First-principles data

RPBE//r²SCAN+rVV10 run on fluorinated alpha-Al2O3(0001), 10.2 F/nm², reaction Al* + 3 F* + 3 SiCl4(g) → Al vacancy + AlCl3(g) + 3 SiFCl3(g) at a top Al atom (originally bonded to 3 F and 3 O), on a reconstructed surface, cell area 1.37 nm² (remark: r2SCAN+rVV10 missed its lab check on which materials etch; the starting site has a lower form; the surface has many rebuilt forms, and lower ones may exist) finished: total reaction energy per atom removed = 2.08 eV
RPBE//r²SCAN+rVV10 run on β-ZrF4(100) with one added ZrF4 unit, reaction Zr* + 4 F* + 2 pyridine(g) → ZrF4(py)2(g) (py = pyridine) at the added Zr atom (originally bonded to 6 F), 1.54 nm² cell (remark: not checked against measurements) finished: total reaction energy per atom removed = -1.28 eV